Calculated properties

Compound & Symmetry & System & Functional & Remark & Result \\
\hline
amorphous TiSi2O6 & - & one He atom, at one cell's lowest site, centred 3.04 Å from the nearest atom of the undisturbed glass, closest contact He to O 3.03 Å, at rest & r²SCAN+rVV10 & a learned potential made the glass & Bader charge on He -0.01 e; maximum displacement d_max of any glass atom 0.08 Å; distortion energy of the glass matrix 0.00 eV \\
iridium monosilicide & Pnma & He trapped at a vacancy of Ir, He coordinated by 6 Si and 4 Ir & r²SCAN & - & Bader charge on He -0.11 e; Bader atomic volume of helium 5.2 Å3 \\